Computed values

Formula & Space group & System & Method & Remark & Result \\
\hline
NaBiF₄ & No. 166 & - & PBEsol+D3(BJ) & - & elastic constant C33 55.77 GPa; elastic constant C44 24.32 GPa \\
TiFeCl₆ & No. 146 & - & r²SCAN+rVV10 & - & largest spin moment on one atom 3.673 μB \\
ScInN₂ & - & (010) surface slab, ca. 9 Å thick, outermost scandium exchanged for gallium & PBE & - & electron affinity 4.31 eV \\
In₆P₃Sb₂As & No. 8 & (010) facet, film thickness 13.0 Å & PBEsol & - & ionization energy 4.81 eV \\
ZnSiN₂ & No. 156 & (11-20) facet, film thickness 10.7 Å & HSE06@PBE & - & theoretical smallest direct gap 2.364 eV \\
InScCdO₄ & No. 160 & point defect Cl_{O} (next to 3 Sc), 1 out of 16 & AM05 & doubtful: the moment doesn't fit the electron count, so bands are partly filled on this k-mesh & net spin moment of the cell 0.530 μB; largest spin moment on one atom 0.117 μB \\
Si₃C & No. 160 & (11-20) facet, film thickness 9.9 Å & MEAM (force field) & - & surface energy 1.80 J/m² \\
HfPtS₂Se₂ & No. 6 & atomically thin sheet, layer count 1 & LDA & doubtful & electron affinity 5.02 eV \\
GeBiSb3Te7 & P3m1 & neutral Te vacancy (site 3 of 7), 36-atom cell & rev-vdW-DF2 & - & mean outward shift of the defect site's first shell of neighbours -0.172 Å; largest shift of a host atom 0.179 Å \\
TiSiO4 & Cmmm & (010) surface, 9.6 Å film & PBEsol+U & doubtful: it includes the strain energy of another functional's geometry & surface energy 1.30 J/m² \\
InGaSb2 & Cm & (010) surface, 5.7 Å film & LDA & doubtful: it includes the strain energy of another functional's geometry & surface energy 0.39 J/m² \\
W2MoS6 & - & neutral S vacancy (next to 2 Mo and 1 W) in a sheet, 27-atom cell & HSE06@PBE & - & ionization energy 5.78 eV \\